{"formula": "NiVAsO6", "sg": "No. 163", "xc": "hybrid DFT (HSE06)", "calculated smallest direct band-gap energy Eg,dir [eV]": 2.77}
{"formula": "K2NaAlO3", "sg": "No. 67", "xc": "hybrid DFT (HSE06)", "calculated smallest direct band-gap energy Eg,dir [eV]": 4.90, "bandgap calculated with spin–orbit coupling (SOC) [eV]": 4.76}
{"formula": "FeAl3", "sg": "P42/mnm", "xc": "hybrid DFT (HSE06)", "calculated smallest direct band-gap energy Eg,dir [eV]": 1.40, "bandgap calculated with spin–orbit coupling (SOC) [eV]": 0.66}
{"formula": "Ba4Nb2WO12", "sg": "No. 160", "xc": "hybrid DFT (HSE06)", "calculated smallest direct band-gap energy Eg,dir [eV]": 4.18, "bandgap calculated with spin–orbit coupling (SOC) [eV]": 4.13, "calculated minimum vertical band gap in the presence of SOC [eV]": 4.13}